{"formula": "platinum diselenide", "sg": "No. 166", "xc": "r2SCAN+D3(BJ)", "formation energy [eV/atom]": -0.43}
{"formula": "NaScS2", "sg": "No. 166", "case": "+3% uniaxial strain along [11-20]", "xc": "DFT (PBEsol)", "lattice parameter c [angstrom]": 19.50, "ρ_calc [g/cm^3]": 2.748, "⟨dNN⟩ [angstrom]": 2.633, "min. Na–1NN distance [angstrom]": 2.835, "longest Na–neighbour distance in the first coordination sphere [angstrom]": 2.861, "mean strain normal to the load axis [%]": -0.716, "experimental value": "unstrained NaScS2 (α-NaFeO2 type, R-3m): a = 3.751, c = 19.744 Å"}
{"formula": "Sn5Ge4Si", "sg": "No. 8", "xc": "DFT (r2SCAN)", "formation energy [eV/atom]": 0.05}
{"formula": "MgCd3O4", "sg": "No. 65", "case": "Cmmm order", "xc": "r2SCAN0", "calculated electronic band gap [eV]": 2.41}
{"formula": "In3B3N4As2", "sg": "No. 38", "case": "on the lattice of Ga3B3N4As2", "xc": "HSE06+D3(BJ)", "calculated electronic band gap [eV]": 0.00}
{"formula": "Ta4ReS10", "sg": "No. 8", "xc": "r2SCAN+rVV10", "calculated electronic band gap [eV]": 0.00}
{"formula": "PtSn4", "sg": "No. 68", "case": "-0.5% uniaxial strain along [100]", "xc": "PET-OMat-S (machine-learned potential)", "strain energy per atom [meV per atom]": 0.124, "σ (uniaxial, tension positive) [GPa]": -0.326}
{"formula": "C20H8Se2", "sg": "No. 14", "xc": "r2SCAN+D3(BJ)", "formation energy [eV/atom]": 0.03}
{"formula": "ScPtSi", "sg": "No. 109", "xc": "DFT (r2SCAN)", "average volume per atom [Å³ per atom]": 18.1}
{"formula": "B1 lanthanum nitride", "case": "at 3 GPa", "xc": "DFT (LDA)", "calculated electronic band gap [eV]": 0.00}
{"formula": "CuV2O6", "sg": "P-1", "case": "+1% uniaxial strain along [001]", "xc": "MACE-MPA-0+D3(BJ) (machine-learned potential)", "strain energy per atom [meV per atom]": 0.214, "σ (uniaxial, tension positive) [GPa]": 0.563}
{"formula": "ScTiTaO6", "sg": "No. 163", "xc": "HSE06+BSE", "exciton binding energy (lowest direct state) [eV]": 0.635, "E_opt (first bright exciton) [eV]": 4.203, "589 nm refractive index with excitonic contributions included": 2.421}
{"formula": "Zr2AuNiCu2In2", "sg": "P-4m2", "xc": "WC", "mean density of states in a window of roughly ±0.2 eV centred on EF [states/eV per atom]": 0.239}
{"formula": "TaNbPd", "sg": "P4/nmm", "xc": "SCAN+rVV10", "calculated electronic band gap [eV]": 0.00}
{"formula": "ZrRhPdCu", "sg": "No. 47", "xc": "DFT (PBEsol)", "B0 [GPa]": 193}
{"formula": "Al5P2AsSb2", "sg": "No. 160", "xc": "DFT (PBEsol)", "formation energy [eV/atom]": -0.29}
{"formula": "Sr2UCdO6", "sg": "No. 225", "xc": "DFT (r2SCAN)", "lattice constant a [angstrom]": 8.533, "ρ_calc [g/cm^3]": 6.646, "⟨dNN⟩ [angstrom]": 2.266}
{"formula": "BeZrIrAl", "sg": "No. 216", "xc": "mTASK", "electron effective mass m* [m₀]": 1.06}
{"formula": "Fe8Co4SnGe3", "sg": "No. 215", "xc": "SevenNet-l3i5 (machine-learned potential)", "average volume per atom [Å³ per atom]": 12.2}
{"formula": "Y2ScAlO6", "sg": "C2/m", "xc": "CAM-B3LYP", "calculated electronic band gap [eV]": 9.13}
{"formula": "ZrTeSe", "sg": "No. 1", "case": "P1 order with 54% unlike pairs", "xc": "hybrid DFT (HSE06)", "remark": "doubtful: it includes the strain energy of another functional's geometry", "energy relative to the Cm ordering [meV per atom]": 23.00}
{"formula": "Pt3Zn4", "sg": "No. 166", "xc": "DFT (PBEsol)", "remark": "without LO-TO splitting", "top zone-centre optical mode [cm-1]": 224}
{"formula": "Ta7Mo", "sg": "No. 123", "case": "-1% biaxial strain in the (001) plane", "xc": "SevenNet-0 (machine-learned potential)", "strain energy per atom [meV per atom]": 1.552, "average in-plane normal stress (+ tensile, − compressive) [GPa]": -1.371}
{"formula": "In3AlSb2As2", "sg": "P3m1", "xc": "DFT (r2SCAN)", "elastic stiffness constant C44 [GPa]": 21.60, "isotropic Poisson ratio (VRH)": 0.285, "calculated Vickers hardness (empirical relation) [GPa]": 3.954, "polycrystalline longitudinal sound velocity [km/s]": 4.082, "polycrystalline shear wave velocity [km/s]": 2.237, "Debye characteristic temperature from elastic data [K]": 238.1}
{"formula": "Ni3AgSn3", "sg": "Cm", "xc": "MACE-MPA-0 (machine-learned potential)", "shear modulus (VRH average) [GPa]": 32.10, "Young's modulus (Voigt–Reuss–Hill average) [GPa]": 85.80, "isotropic Poisson ratio (VRH)": 0.336, "polycrystalline longitudinal sound velocity [km/s]": 3.898, "polycrystalline shear wave velocity [km/s]": 1.936, "Debye characteristic temperature from elastic data [K]": 248.1}
{"formula": "LuNi2Si3", "sg": "No. 139", "xc": "PET-OMat-S (machine-learned potential)", "shear modulus (VRH average) [GPa]": 75.23, "Young's modulus (Voigt–Reuss–Hill average) [GPa]": 190.2, "elastic stiffness constant C11 [GPa]": 224.1, "elastic stiffness constant C12 [GPa]": 54.23, "elastic stiffness constant C13 [GPa]": 102.7, "elastic stiffness constant C33 [GPa]": 258.2}
{"formula": "Ir3Co4", "sg": "No. 160", "xc": "HSEsol", "calculated electronic band gap [eV]": 0.00}
{"formula": "BaCo3Cu2", "sg": "No. 191", "xc": "DFT (r2SCAN)", "total magnetic moment per atom [μB/atom]": 0.75}
{"formula": "Ti3Mo2Al", "sg": "No. 123", "xc": "hybrid DFT (HSE06)", "calculated electronic band gap [eV]": 0.00}
{"formula": "TiPt7", "sg": "I4/mmm", "case": "+0.5% biaxial strain in the (001) plane", "xc": "DFT (PBEsol)", "average volume per atom [Å³ per atom]": 14.9}
{"formula": "YCuPbS3", "sg": "No. 11", "xc": "SG4", "calculated electronic band gap [eV]": 1.47}
{"formula": "Ru3Ni2Cu", "sg": "No. 99", "case": "-1.5% biaxial strain in the (001) plane", "xc": "PET-OMAD-S (machine-learned potential)", "strain energy per atom [meV per atom]": 5.192, "average in-plane normal stress (+ tensile, − compressive) [GPa]": -4.717}